DFT results

SevenNet-0 (machine-learned potential) gives CuCd in Pnma a lowest Γ-point phonon frequency excluding acoustic modes (imaginary reported as negative) of 48.89 1/cm.

r2SCAN gives vanadium disilicide in Cmcm (on the lattice of TiSi2) a lowest Γ-point phonon frequency excluding acoustic modes (imaginary reported as negative) of 130.1 1/cm.

PBEsol gives ScNiGa in P6<sub>3</sub>/mmc a lowest Γ-point phonon frequency excluding acoustic modes (imaginary reported as negative) of 88.78 1/cm.

MACE-MPA-0 (machine-learned potential) gives Ti2VSi2 in P4/mbm a lowest Γ-point phonon frequency excluding acoustic modes (imaginary reported as negative) of 120.3 1/cm.

PBEsol predicts that Sr<sub>2</sub>Zn<sub>3</sub>O<sub>5</sub> in Immm has a lowest Γ-point phonon frequency excluding acoustic modes (imaginary reported as negative) of -65.54 1/cm.

LDA gives Pb<sub>2</sub>CdSnS<sub>4</sub> in R-3m a lowest Γ-point phonon frequency excluding acoustic modes (imaginary reported as negative) of 44.37 1/cm.

PBEsol gives KSr<sub>2</sub>Nb<sub>3</sub>O<sub>10</sub> in P4/mmm a lowest Γ-point phonon frequency excluding acoustic modes (imaginary reported as negative) of -78.39 1/cm, a relative permittivity ε<sub>r</sub> (electronic contribution, averaged over directions) of 4.536, an orientationally averaged refractive index in the long-wavelength limit of 2.130 and an extraordinary minus ordinary refractive index of -0.218.

r2SCAN gives Cu<sub>2</sub>ZnSnS<sub>2</sub>Te<sub>2</sub> in Fmm2 (at 4 GPa) a lowest Γ-point phonon frequency excluding acoustic modes (imaginary reported as negative) of 48.15 1/cm.

r2SCAN gives Li<sub>5</sub>CuO<sub>4</sub> in C2/m (-1.5% biaxial strain in the (100) plane) a lowest Γ-point phonon frequency excluding acoustic modes (imaginary reported as negative) of 253.1 1/cm.

HSE06 predicts that SrAg<sub>2</sub>Ga in R-3m has a lowest Γ-point phonon frequency excluding acoustic modes (imaginary reported as negative) of 44.35 1/cm.

PET-OMat-S (machine-learned potential) predicts that Mg2LaS3 in P-3m1 has a lowest Γ-point phonon frequency excluding acoustic modes (imaginary reported as negative) of 97.33 1/cm.

GFN1-xTB (tight binding) predicts that Ag<sub>2</sub>TeI<sub>4</sub> in I4/m (-0.8% biaxial strain in the (100) plane) has a lowest Γ-point phonon frequency excluding acoustic modes (imaginary reported as negative) of 37.46 1/cm.